Simulation summary

compound & system & method & remark & result \\
\hline
Si–O scission (cluster: Si(CH$_3$)$_2$(OH)-OSi(OH)$_3$, model for: low-k SiCOH, etchant: aq. HF with H$_3$O⁺) & direct reaction with 1 M pre-associated etchant without forming an adduct, 3 extra explicit solvent waters & ωB97M-V/SMD//B3LYP-D4 & this method missed its lab check & electronic energy of the transition state relative to the separated reactants, Si-F forms, Si-O breaks and 3 H transfers 8.8 kJ/mol \\
aqueous cleavage of the Sn-O bond of Sn(CH3)2(OH)-OSn(OH)2CH3 (a cluster model of a tin-oxo resist) by water & +3 explicit H2O, pure H2O, hydrolysis & ωB97M-V/SMD//B3LYP-D4 & this method missed its lab check; no saddle was found, so a constrained structure stands in for it; includes the metal's uptake of water; the metal may hold too few waters; forms with a further bridge, which can be much lower, were left out & TS electronic energy relative to free reactants (Sn-O bond breaking) -34.1 kJ/mol \\
GeH(GeH$_3$)$_2$-H + Br$_2$ reaction (Ge–H oxidation, aqueous, Ge cluster model) & oxidation in a single elementary step, 1 molar etchant, 3 more waters included explicitly & ωB97M-V/SMD//B3LYP-D4 & this method missed its lab check; no saddle was found, so a constrained structure stands in for it & electronic energy of the transition state relative to the separated reactants (Ge-Br forms, H-Br forms, Ge-H breaks and Br-Br breaks) -16.7 kJ/mol \\
cleavage of the Si–Br bond in the Si(SiH$_3$)$_3$–Br cluster model of halogen-etched silicon by OH⁻ in aqueous solution & no extra explicit waters, [etchant] = 1 mol/L, direct path with no adduct formed & ωB97M-V/SMD//B3LYP-D4 & this method missed its lab check; no saddle was found, so a constrained structure stands in for it; with so few waters the separated reactants lie too high, so the etchant seems too reactive & electronic energy of the transition state relative to the separated reactants (Si-O forms and Si-Br breaks) -10.3 kJ/mol \\